When substitutional Ga on the Si site complexed with substitutional Mg on the Si site in 4H-SiC (4H polytype, charge -1, spin 1, on the hexagonal site of Si and the quasi-cubic site of Si, about C1 symmetry, nucleus: Si with 4 C at 1.81 to 1.89 Å, 1.81 Å from the atom with the most spin) is calculated with HSE06 (remark: the ground state is unsure; the isotropic part lacks core polarization), the principal ²⁹Si hyperfine value (smallest in size) is 15.8 MHz, the principal ²⁹Si hyperfine value (middle in size) is 16.6 MHz and the principal ²⁹Si hyperfine value (largest in size) is 17.4 MHz.

We ran HSE06 on Au on Si's site next to Sb on Si's site in diamond cubic Si (Fd-3m) (charge 0, spin 1, about C3v symmetry, nucleus: Si with 4 Si at 2.34 to 2.36 Å, 5.85 Å from the atom with the most spin, mean of 3 alike) (remark: the ground state is unsure; the isotropic part lacks core polarization) and found that its principal ²⁹Si hyperfine value (smallest in size) is -4.70 MHz, its principal ²⁹Si hyperfine value (middle in size) is -4.84 MHz and its principal ²⁹Si hyperfine value (largest in size) is -8.90 MHz.